Computed values

hexagonal Sn2PbSi [P-6m2]
functional: DFT (PBEsol)
atomic volume: 32.0 Å³ per atom

Mg2V2O7 [C2/m]
functional: PET-MAD-S 1.6+D3(BJ) (machine-learned potential)
B0: 112 GPa

Ruddlesden-Popper Sr2TiO4 [I4/mmm], +2.25% shear deformation between [001] and [110]
functional: PET-OMat-S (machine-learned potential)
strain energy: 1.585 meV per atom
shear stress τ: 1.605 GPa

orthorhombic RbAg2Cl3 [Immm]
functional: r2SCAN meta-GGA
theoretical E_gap: 1.91 eV

tetragonal Ga4PAs2Sb [P-4m2]
functional: MS1
hole effective mass mh* harmonically averaged over directions: 0.097 m0

tetragonal SrPd2SiP [I4mm]
functional: DFT (PBEsol)
atomic volume: 17.5 Å³ per atom

orthorhombic ordered BeS0.2Te0.8 [Imm2]
functional: SCAN+rVV10
hole effective mass mh* harmonically averaged over directions: 0.342 m0

tetragonal AgCu2SbTe4 [I-42m], biaxially strained by +0.75% in the (110) plane
functional: DFT (PBEsol)
remark: without LO-TO splitting
maximum zone-center phonon frequency (no LO-TO splitting): 182 cm⁻¹

monoclinic Zn3Sn2SiP6 [C2]
functional: r2SCAN meta-GGA
Sn-site bond length averaged over the 4 nearest neighbours: 2.523 angstrom

TaNiCo2Cu2 [Imm2]
functional: DFT (PBEsol)
B0: 224 GPa

CsLiAuBi [Ama2]
functional: DFT (PBEsol)
atomic volume: 34.8 Å³ per atom

cubic Fr2KYCl6 [Fm-3m]
functional: MS1
heat of formation: -2.30 eV per atom